First-principles data

[TASK on r2SCAN+rVV10 geometries] polar orthorhombic Hf0.5Zr0.5O2(111) thin film (space group Pca2_1) with iridium (111) top and bottom electrodes shorted together, 6 cation planes thick, ordered alloy, fcc Ir strained to fit the film, abrupt single-domain model, polarization counted from cubic fluorite, with 1/2 O removed and 1/2 F added for each outermost cation at its top interface, polarized toward the top interface (remark: not checked against measurements): out-of-plane electric field in the film (negative if it opposes the polarization) = -0.3 MV/cm